With DFT (r2SCAN), we obtain for Fe₃Hf in contact with amorphous HfO₂ (remark: a learned potential made the glass; this method failed a lab check: effective work function on HfO₂) a WF_eff of 3.69 eV.

With r2SCAN+rVV10 with HSE06 band edges, we obtain for Pnma Ni2Si(100) on Fm-3m Li3Sb(100) (remark: this method failed a lab check: a barrier's change between two metals on one substrate) a φBn of 1.00 eV and a φBp of 0.0259 eV.

With r2SCAN+rVV10, we obtain for MoS₂(0001) [P6₃/mmc] covered by MnPt(101) [P4/mmm] a minimum interfacial distance of 2.43 Å and an interface dipole of 0.100 eV.

Calculations on the YScO₃/SrZrO₃ interface on a (001) BiScO₃ substrate with a dielectric-dependent hybrid+SOC yield a VBO (YScO₃ relative to SrZrO₃) of 0.637 eV, a theoretical Eg(YScO₃) of 6.38 eV and a theoretical Eg(SrZrO₃) of 5.88 eV.

Calculations on ZrO₂(110) [Fm-3m] grown on K₂PtS₂(001) [Immm] with r2SCAN+rVV10 with HSE06 band edges yield a VBO (ZrO₂ relative to K₂PtS₂) of -2.13 eV and a CBO (ZrO₂ relative to K₂PtS₂) of 0.466 eV.

With r2SCAN+rVV10 with HSE06 band edges, we obtain for GaS on Mo0.75W0.25Se2 a CBO (GaS relative to Mo₀.₇₅W₀.₂₅Se₂) of 0.236 eV.

With r2SCAN+rVV10 with HSE06 band edges, we obtain for a Mo₂GaC(0001) [P6₃/mmc]/Ge(111) [Fd-3m] Schottky contact (remark: this method failed a lab check: a barrier's change between two metals on one substrate) a φBn of 0.655 eV and a φBp of 0.0156 eV.

With r2SCAN+rVV10, we obtain for Ir₂Si(001) [Pnma] covered by HfN(100) [Fm-3m] a W_sep of 3.29 J/m2, a minimum interfacial distance of 2.09 Å and a work function difference (HfN minus Ir₂Si) of -2.87 eV.

Calculations on RbYS₂(0001) [R-3m] covered by Pt(111) [Fm-3m], coincidence cell 2 with r2SCAN+rVV10 (remark: this method failed a lab check: work of separation) yield a W_sep of 0.525 J/m2.

With r2SCAN+rVV10, we obtain for WS₂(0001) [P6₃/mmc] covered by Ir(111) [Fm-3m] (remark: this method failed a lab check: work of separation) a W_sep of 1.12 J/m2.

Calculations on BaHI(001) [P4/nmm] covered by Ti₂AlN(0001) [P6₃/mmc] with r2SCAN+rVV10 (remark: this method failed a lab check: work of separation) yield a W_sep of 0.943 J/m2.

Calculations on Sn(100) in contact with Sn-terminated CaSnO₃(010) with r2SCAN+rVV10 (remark: this method failed a lab check: a work of adhesion's change between two substrates) yield a W_sep of 1.06 J/m2, a Wad (capped at 2γ_metal) of 1.06 J/m2 and an equilibrium contact angle of 38.8 °.

With r2SCAN+rVV10 with HSE06 band edges, we obtain for the WSTe/PtSe₂ vdW heterojunction (remark: this method failed a lab check: barrier for holes) a VBO (PtSe₂ relative to WSTe) of -1.04 eV.

With derived from HSE06 and from an estimate of the branch point (r2SCAN), we obtain for alpha-cristobalite GaPO₄ an EBP − E_CBM (shifted) of -2.098 eV.

Calculations on SrTa₂O₆(001) [Pnma] grown on La₂Zr₂O₇(110) [Fd-3m] with r2SCAN+rVV10 with HSE06 band edges yield a VBO (SrTa₂O₆ relative to La₂Zr₂O₇) of -0.468 eV and a CBO (SrTa₂O₆ relative to La₂Zr₂O₇) of -1.21 eV.

Calculations on BiAlO₃(11-20) [R3c] covered by Ti₅Al₂C₃(0001) [R-3m] with r2SCAN+rVV10 (remark: this method failed a lab check: work of separation) yield a W_sep of 4.32 J/m2.